Simulation summary

- Al₆NP₃As₂ in Pm, monoclinic: r2SCAN avg. NN distance (Al) 2.172 Å